Computed values

- Cs₂NaSb (P6₃/mmc): HSE06+D3 calculated direct band gap 1.22 eV, calculated fundamental gap including spin–orbit effects 1.03 eV, ρ 4.09 g/cc, energy relative to competing phases 14 meV/atom
- Y3Ga3Mo2O12 (Ia-3d): HSE06 calculated direct band gap 2.52 eV, calculated fundamental gap including spin–orbit effects 2.51 eV
- half-Heusler ThNiSn: r2SCANh calculated direct band gap 0.87 eV, ρ 9.68 g/cc, energy relative to competing phases -138 meV/atom
- dilithium imide (Pnma): r²SCAN calculated direct band gap 2.83 eV